Calculated properties

HSE06 on r²SCAN geometries predicts that an O atom (bonded to 2 In and 1 Ga; 3.07 Å from the defect) at an O vacancy (charge +2; the missing O was bonded to 3 In and 1 Ga; nearest metals In at 2.4 Å, In at 2.6 Å, Ga at 2.7 Å, In at 3.0 Å and Zn at 3.6 Å) in a-InGaZnO4 (low density, 4.75 g/cc) (remark: such values missed their lab check; a learned potential made the glass; the structure isn't a minimum in HSE06; includes a lasting rearrangement of the glass) has a ¹⁷O QCC (C_Q) of 2.80 MHz.